Computed values

| Formula | Space group | Case | Method | Remark | Substitution energy E<sub>sub</sub> [eV] |
|---|---|---|---|---|---|
| In2PAs | P-4m2 | S substituting for As, 1 in 8 | DFT (PBE) | - | 0.0 |
| Ga<sub>4</sub>Bi<sub>3</sub>Sb | I4mm, no. 107 | Ge substitutional on Bi (Ge<sub>Bi</sub>) (site 2 of 2), on 1 of 12 sublattice sites | DFT (PBE) | - | 0.4 |
| CsCl-type cobalt monosilicide | - | Fe substitutional on Co (Fe<sub>Co</sub>), on 1 of 16 sublattice sites | MACE-MPA-0 (machine-learned potential) | - | -0.5 |
| delta-molybdenum mononitride | P6<sub>3</sub>mc, no. 186 | In substitutional on Mo (In<sub>Mo</sub>) (site 1 of 2), on 1 of 16 sublattice sites | PET-OMat-S (machine-learned potential) | - | 3.8 |
| GaAl<sub>2</sub>N<sub>3</sub> | R3, no. 146 | Sn substitutional on Ga (Sn<sub>Ga</sub>) (site 1 of 2), on 1 of 8 sublattice sites | DFT (PBE) | - | 3.5 |
| KRbSn2O3 | R-3m | In substituting for Sn, 1 in 8 | PET-OMat-S (machine-learned potential) | - | 0.9 |
| ordered Si<sub>0.5</sub>Ge<sub>0.5</sub> | P1, no. 1 | In substitutional on Si (In<sub>Si</sub>) (site 5 of 5), on 1 of 15 sublattice sites | r2SCAN meta-GGA | doubtful: the k-mesh, or the interpolation on it, may be too coarse | 0.7 |
| ordered Sn<sub>0.25</sub>Ge<sub>0.75</sub>C | Pm, no. 6 | Ga substitutional on Ge (Ga<sub>Ge</sub>) (site 1 of 3), on 1 of 12 sublattice sites | PBE+D3(BJ) | doubtful: it includes the strain energy of another functional's geometry | -0.3 |
| Ga<sub>6</sub>P<sub>5</sub>As | R3, no. 146 | Pb substitutional on Ga (Pb<sub>Ga</sub>) (site 3 of 4), on 1 of 12 sublattice sites | r2SCAN meta-GGA | doubtful: it includes the strain energy of another functional's geometry | 2.2 |
| Ru2Al3 | I4/mmm | Ge substituting for Al (next to 9 Al and 5 Ru), 1 in 15 | DFT (PBEsol) | - | 0.3 |
| gallium antimonide | - | Zn substitutional on Ga (Zn<sub>Ga</sub>), on 1 of 16 sublattice sites | DFT (PBE) | - | 0.3 |
| Ca<sub>3</sub>AsCl<sub>3</sub> | Pm-3m, no. 221 | S substitutional on Cl (S<sub>Cl</sub>), on 1 of 12 sublattice sites | r2SCAN meta-GGA | - | 2.3 |